Ba3In5 (space group P63/mmc) by TM -> mean density of states in a window of roughly ±0.4 eV centred on EF 0.566 states/eV per atom